DD-PBE0 on HSE06 geometries predicts that a complex of a missing Zr atom and a missing O atom (v_Zr–v_O) in m-ZrO2 (charge -3, spin 1/2, on the O site with 3 Zr at a mean 2.09 Å, about C1 symmetry, nucleus: O with 4 Zr at 2.16 to 2.28 Å, 2.25 Å from the atom with the most spin) has an isotropic hyperfine parameter a for ¹⁷O of -8.23 MHz, an A_dip(¹⁷O) (A∥ = A_iso + 2A_dip) of -1.69 MHz and a Voronoi atomic spin population ρ of 0.013 electrons.

hybrid DFT (HSE06) predicts that the O-site F dopant in amorphous InGaZnO (In/Ga/Zn = 1/1/2) (average of 3 sites where the defect anion has 2 In and 1 Zn neighbors, Fermi level at the CBM, relative to ½F2 and ½O2) (remark: a learned potential made the glass; not checked against measurements) has a formation energy of the defect in the +1 charge state of -0.69 eV.

harmonic transition-state theory on optB88-vdW//rev-vdW-DF2 predicts that the reaction RuO4* → RuO3* + O* on Ru(0001) precovered with 9.8 O per nm² (1.02 nm² cell) (remark: the same calculation in rev-vdW-DF2 missed its lab check on clean surfaces' barriers; the saddle has no imaginary mode on a rigid slab; the layer rearranges into a higher form than its reference, and a lower one may exist) has a log10 kf(200 °C) in s⁻¹ of 10.4, a log10 kf(300 °C) in s⁻¹ of 10.8, a log10 kf(400 °C) in s⁻¹ of 11.0, a 300 °C reverse rate constant per site at unit coverages, log10(k/s⁻¹) of 3.0 and a log10(sr) at 300 °C, with sr the reactive sticking coefficient without blocking by the layer of 0.0.

ωB97M-V//ωB97X-D3(BJ) gives the gas-phase dissociation SiH2(thf)⁺ → SiH2⁺ + THF (thf: tetrahydrofuran) (remark: not checked against measurements) a dissociation energy at 0 K of 3.34 eV.